Calculated properties

[rev-vdW-DF2] bare TiN(100), ordered monolayer of the carboxylic acid C7HF5O2 (R-COOH → RCOO* + ½ H2, R = pentafluorophenyl), 2.8 molecules per nm², 1 per cell (remark: this kind of calculation missed its lab check; such tilts were far too large): chain tilt angle from the surface normal = 48 degrees
[rev-vdW-DF2] Si₂Cl₆(ad) → SiCl₂SiCl₃(ad) + Cl(ad) on Co/Si-terminated CoSi(100) precovered with PF₃ at 3.4 × 10¹⁴ cm⁻², 1.17 nm² of surface per periodic cell (remark: this method missed its lab check on clean surfaces' barriers): E_TS − E_IS, with the adsorbed reactant as initial state = 0.17 eV, transition-state energy relative to the gas-phase reactant = -0.88 eV, TS energy shift, covered minus clean surface, gas-referenced = 0.70 eV
[PBEsol ΔSCF on HSE06 geometries] HfSiO₄/Si(001) interface, Si atom (bonded to 1 O at 1.67 Å, 2 Si at 2.36 to 2.37 Å and 1 Hf at 2.79 Å; 1.3 Å from the defect's centre; 0.4 Å into the Si from the interface) at an O vacancy (charge 0; 0.4 Å into the amorphous HfSiO4 from the interface) in a stack (remark: atoms' shifts narrowly missed their lab check; one small model of the interface; the frozen core made Si's shifts 12% too large in test molecules): binding-energy shift of the Si 2p photoemission line from its mean position in the defect-free Si interior = 0.25 eV, initial-state (IS) core-level shift ΔE_IS of Si 2p, with the mean binding energy inside the defect-free silicon taken as zero = -0.09 eV, Si 2p XPS shift, screening part (ref. average peak position inside defect-free silicon) = 0.34 eV
[rev-vdW-DF2] HfHCp(NH) adsorbed on Hf/N-terminated HfN(100) (remark: this method missed its lab check): formation energy w.r.t. Hf(s) + CH₄(g) + NH₃(g) + H₂(g) = 1.89 eV
[ωB97M-V without VV10//ωB97X-D3(BJ)] gaseous Ti(NHtBu)(OMe)3, name: (tert-butylamido)trimethoxotitanium: net dipole moment = 0.54 D
[HSE] A-lanthanum sesquioxide, oxygen–yttrium defect pair (Oᵢ–Y(La)), charge -1, spin 1/2, about Cs symmetry, nucleus: La with 8 O at 2.37 to 3.21 Å, 2.39 Å from the atom with the most spin, mean of 2 alike (remark: this charge is never the stable one; the isotropic part lacks core polarization): smallest-magnitude principal value of the ¹³⁹La hyperfine tensor = -16.0 MHz, middle eigenvalue of the ¹³⁹La hyperfine interaction tensor (ordered by absolute value) = -16.9 MHz, lanthanum-139 principal hyperfine constant A_zz (largest in magnitude) = -20.0 MHz
[PBEsol on r2SCAN geometries] molybdenum monocarbide in P6̄m2, #187, rhenium hopping between interstitial positions (remark: not checked against measurements): migration energy in the (001) plane = 2.87 eV, upper bound on the barrier to 3D long-range migration, E_m = 4.09 eV, solution energy at the highest saddle point, relative to bulk Re = 11.89 eV, energy of the true interstitial relative to the lowest-energy configuration, in which it occupies a host site = 0.27 eV, migration barrier for purely interstitial diffusion, without occupying a host lattice site = 2.61 eV
[transition-state theory with Eckart tunneling on r2SCAN-D4//ωB97X-D3(BJ)] gas-phase oxidative addition Ru(Me-amd)2(CO) + CH3CH2I → Ru(Me-amd)2(C2H5)I(CO), Me-amd: N,N'-dimethylacetamidinate (remark: the same calculation in ωB97M-V missed its lab check on rates; may be far slower at low pressure; backside and radical paths weren't searched): log10 k_HPL at 100 °C (k in cm³/molecule/s) = -22.1, log10 k_HPL at 200 °C (k in cm³/molecule/s) = -20.8, log10 k_HPL at 300 °C (k in cm³/molecule/s) = -19.9, log10 k_HPL at 400 °C (k in cm³/molecule/s) = -19.3
[LAK on r2SCAN+rVV10 geometries] HfS2 (P-3m1) with Re on 11.1% of the Hf sites (1.7×10²¹ cm⁻³), bulk layered crystal, periodic array of neutral dopants, at the undoped r2SCAN+rVV10 lattice, no spin-orbit coupling (remark: not checked against measurements; other states lie between the host-like edges): calculated doping-induced band gap change between the host-like band edges = 0.022 eV
[r2SCAN+rVV10] a-TeO₂, reaction Te-O + HF → Te-F + H-O of one molecule with one Te-O bond, post-reaction structure for one scissile bond (2.22 Å, chosen for a low TS), attacked Te center bound to 4 O, leaving-group O to 2 Te at 132° to the scissile bond (remark: a learned potential made the glass; other bonds change too; the molecule splits at another bond first): Te···O separation of the attacked centre and the leaving atom = 2.82 Å, Te···F separation of the attacked centre and the guest molecule's F = 2.09 Å, distance between the F of the molecule and the transferred H = 5.28 Å, interatomic distance between the departing O and the migrating H = 1.06 Å
[r²SCAN] InAlP₂ (indium aluminum phosphide) in P4̄m2, #115, silver substitutional on indium (Ag(In)) (remark: this charge state isn't settled): Q_Bader(Ag), q = +1 = 0.21 e
[r2SCAN with HSE06 band edges] dysprosium sesquioxide in Ia3̄, #206, cerium substitutional on dysprosium (Ce(Dy)), lattice site of multiplicity 8 and Wyckoff letter a, bonded to 6 O, bond lengths averaging 2.28 Å (remark: not checked against measurements): E_ZPL (hole capture, initial charge 0) = 3.42 eV, d_FC (hole capture, initial charge state 0) = 1.08 eV, mean phonon energy E_ph for capture of a hole by the 0 charge state = 62 meV, lower-bound estimate of the Huang–Rhys parameter S for hole trapping in charge state 0 = 17.5, classical energy barrier for hole capture by multiphonon emission at charge 0 = 1.27 eV, 300 K emission peak width (FWHM) for capture of a VBM hole by the 0 charge state = 0.67 eV
[PBEsol on r2SCAN+rVV10 geometries] (Mg, W) co-doped BaZrO₃ perovskite (1 Mg and 1 W on Zr sites per 8 f.u.), most stable configuration found, fully relaxed, C2/m symmetry, pseudocubic a ≤ b ≤ c (remark: this method missed its lab check; its symmetry isn't settled): high-frequency dielectric constant along a = 4.94, electronic dielectric constant ε_∞ along b = 4.94, optical dielectric constant along the c axis = 4.94
[r2SCAN+rVV10] hydroxylated monoclinic HfO₂(001) surface bearing 7.6 bridging OH per nm², reaction O-Zr(NMe2)3* + H2O → O-Zr(NMe2)2(OH)* + HNMe2 (co-reactant's ligand exchange; following O-H* + Zr(NMe2)4 → O-Zr(NMe2)3* + HNMe2; the grafted Zr is bonded to two O and one OH of the surface), calculated in a cell of 1.06 square nanometers: zero-point correction to the barrier height measured from the adsorbed reactants = -0.07 eV, zero-point correction to E_TS − E(separated reactants) = 0.05 eV, change in zero-point energy upon adsorption, before any reaction = 0.12 eV, vibrational zero-point energy of the separated products relative to the separated reactants = 0.07 eV
[r2SCAN+rVV10//rev-vdW-DF2] adsorbed N₂O on Ru(0001) bearing 0.6 preadsorbed 4-isopropyltoluene (p-cymene) molecules per nm², 1.59 nm² cell, cymene: p-cymene (remark: the same calculation in rev-vdW-DF2 missed its lab check on clean surfaces): adsorption energy ΔE_ads (exothermic negative) = -1.53 eV
[r²SCAN] polar orthorhombic (Pca21) ZrO₂ with N on 1.56% of the anion sites and Cl on 1.56% of the anion sites, no applied stress, Zr₃₂O₆₂NCl model cell, single-domain crystal, axis convention: 1 the longest axis, 3 parallel to P on the fluorite-referenced branch (remark: not checked against measurements): piezoelectric stress constant e33 = -1.49 C m⁻², piezoelectric stress constant e31 = -2.06 C m⁻², piezoelectric stress constant e32 = -1.96 C m⁻², piezoelectric stress constant e15 = -0.34 C m⁻², piezoelectric stress constant e24 = 0.70 C m⁻²
[r2SCAN on HSE06 geometries] HfZrO4 in Pc, W on Hf's site next to Y on Hf's site, polar orthorhombic phase, Hf and Zr in alternate (001) planes, charge -1, spin 1, about C1 symmetry, nucleus: O with 1 W at 2.04 Å, 1 Hf at 2.13 Å and 1 Zr at 2.15 Å, 2.04 Å from the atom with the most spin: ¹⁷O NQCC = 2.62 MHz, integrated spin magnetization in the atom's Voronoi volume = 0.080 electrons
[binary-encounter-Bethe (BEB) theory on G0W0 levels//ωB97X-D3(BJ)] gaseous Sb(NMe2), name: (dimethylamido)antimony (remark: not checked against measurements; a ground state's spin is unsure): electron-impact ionization rate constant (Maxwellian EEDF, T_e = 2 eV) = 1.2e-15 m³/s, electron-impact ionization rate constant (Maxwellian EEDF, T_e = 3 eV) = 6.2e-15 m³/s, electron-impact ionization rate constant (Maxwellian EEDF, T_e = 5 eV) = 2.9e-14 m³/s, electron-impact ionization rate constant (Maxwellian EEDF, T_e = 10 eV) = 1.2e-13 m³/s
[ωB97X-D3(BJ)] the gas-phase protolysis SiCl(CH3)3 + PH3 → CH3SiCl(CH3)PH2 + CH4: interatomic distance R(Si-P) of the newly created bond in the first product = 2.24 Å, MBO of the newly formed Si–P bond in product 1 = 1.07, partial atomic charge (Hirshfeld) on Si in product 1 = 0.32 e, d(H–C) of the new bond in the second product = 1.10 Å, Mayer bond index for the H-C bond formed in the second product = 1.00
[r²SCAN] amorphous oxide of Ga and Zn in the atomic ratio 1:1, Ga atom (bonded to 4 O; 3.36 Å from the defect) at interstitial H (charge -1; as a hydroxyl; nearest metals Ga at 2.5 Å, Zn at 2.6 Å, Zn at 2.8 Å, Zn at 2.8 Å and Ga at 3.1 Å) (remark: not checked against measurements; a learned potential made the glass; metals trap two of the electrons; includes a lasting rearrangement of the glass; without the cell's charged background, about 0.2 eV higher per unit of positive charge; with the core hole its sign may differ): initial-state Ga 1s core-level shift (CLS) from the mean Ga binding energy in the defect-free film = -0.12 eV, initial-state ΔBE(Ga 1s) vs. the same atom without the defect = -0.20 eV
[TASK] In on the P site near the interface of Al₂O₃ on In-terminated InP(001), 4.7 Å into the InP from interface 2, the lower cation-terminated (001) face of InP against Al2O3, at a site bonded to 4 In (remark: one site in one model; the same calculation in HSE06 missed its lab check): ε(+2/0) − E_VBM, InP = 0.30 eV, ε(0/-1) − E_VBM, InP = 0.90 eV, ε(-1/-2) − E_VBM, InP = 1.39 eV
[r²SCAN] Cl_O in amorphous In-Ga-Zn-O (In:Ga:Zn = 1:3:2), host O site with Ga/In/In/Zn neighbours originally at 1.85/2.06/2.12/2.47 Å (remark: a learned potential made the glass; not checked against measurements; one site in one model): Fermi level, counted upwards from the conduction band minimum, at which the ion takes two electrons and parts into a neutral O vacancy and a distant ion (charge +1) = -0.10 eV
[r²SCAN] one additional C atom incorporated in an amorphous Al₆₀Ti₄₀ matrix, in one cell, at the most stable site, with nearby atoms Ti 2.03, Ti 2.04, Al 2.07, Ti 2.12, Ti 2.18, Ti 2.18 Å away, without zero-point energy (remark: not checked against measurements; a learned potential made the glass): E_s at the most stable site per atom (diamond reference) = -1.21 eV
[HSE] Al₂O₃/GaN(0001) stack, O atom (bonded to 4 Ga at 1.97 to 2.14 Å; 0.2 Å from the defect's centre; 1.6 Å into the GaN from the interface at the Ga face (0001) of GaN) at an N vacancy (charge +3; 1.5 Å into the GaN from the interface at the Ga face (0001) of GaN) in a stack (remark: one small model of the interface; the glass has partly ordered; includes a wider rearrangement of the stack; atoms move off their sites): ground-state IAO charge of O = -0.70 e
[GGA-PBEsol] elemental rhodium in Fm3̄m, #225, step edge parallel to [11̄0] between (110) terraces, Rh atom coordinated by 9 atoms within 3.20 Å, non-reconstructed (3 3 1̄) vicinal with single-height steps separating terraces of width 5.7 Å: outward displacement from the bulk position normal to the vicinal surface = -0.06 Å, average relative bond-length change Δd/d_bulk = -1.3 %, occupied d-band center relative to the Fermi level = -2.69 eV
[HSE06 ΔSCF on r2SCAN geometries] 4H-carborundum, cadmium substitutional on silicon (Cd(Si)), 4H polytype, charge -2, on the Si site with 4 C at 1.88 to 1.89 Å, atom: C with 3 Si at 1.81 Å and 1 Cd at 2.15 Å, 2.2 Å from the defect (remark: such values missed their lab check): C 1s XPS chemical shift vs. the equivalent site in the defect-free crystal = -1.78 eV, C 1s binding energy minus its site-averaged value in the defect-free lattice = -1.76 eV
[rev-vdW-DF2] the reaction N2* → 2 N* on Al/Ru-terminated RuAl(110): stretched N–N distance of the dissociating bond in the transition state = 1.74 Å, magnitude of the imaginary frequency at the transition state in the rigid-slab approximation = 520 cm-1, net QTAIM charge on the adsorbate in the transition state = -1.95 e, ZPE(TS) − ZPE(reactant state) = -0.08 eV
[LAK with a full core hole on r2SCAN geometries] a-InGaZnO (In:Ga:Zn = 2:1:2), mean spectrum of 8 random O atoms, melt-quench model no. 5, without defects, 1 eV smearing, energy calibration from the experimental ZnO peak position (remark: not checked against measurements; a learned potential made the glass): σ_peak of the O K-edge absorption (single peak) = 0.91 Mb
[r2SCAN+rVV10 on rev-vdW-DF2 geometries] bare Cu(110), ordered monolayer of the phosphonic acid C6H7O3P (R-PO(OH)2 → RPO3H* + ½ H2, R = phenyl), 4.46 molecules per nm², 2 per cell (remark: not checked against measurements; a thicker slab binds a little more weakly; a proton has passed between the heads, so the equation gives their average form): reaction energy per molecule relative to the uncoated surface and gas-phase molecules (negative = favorable) = -2.55 eV
[HSE06 on r2SCAN geometries] amorphous In₂O₃, In atom (bonded to 6 O at 2.03 to 2.60 Å), quenched, defect-free, sample ID 5 (remark: such values missed their lab check, which had only other elements; a learned potential made the glass): ¹¹⁵In nuclear quadrupole coupling constant (C_Q) = -365 MHz
[ωB97M-V/SMD//B3LYP-D4] intermediate 1 in the scission of the Zr-O bond of ZrO₂ (cluster model Zr(OH)₃-OZr(OH)₃) by the HF₂⁻ anion in an aqueous medium, 1 further explicit water, etchant at 1 mol/L, a path on which the metal first binds the new group; at this point: with the bond whole and a new group other than water on the metal: WBI of the Zr–O bond to the leaving group = 0.89, central Zr atomic charge (IAO) = 1.80 e, q_IAO(leaving O) = -0.84 e, Wiberg bond index of the newly formed Zr–F bond = 0.66
[HSE] diamond (carbon), nitrogen–boron defect pair (N(C)–B(C)), charge -1, spin 1/2, about Cs symmetry, nucleus: B with 1 N at 1.52 Å and 3 C at 1.57 to 1.59 Å, part of the defect, 2.73 Å from the atom with the most spin: ¹¹B nuclear quadrupole coupling eQV_zz/h = 1.07 MHz, η = 0.13, integrated spin magnetization in the atom's Voronoi volume = -0.001 electrons, s-orbital spin population in the atom's PAW sphere = -0.001 electrons, local p-channel spin population (PAW-sphere projection) = -0.004 electrons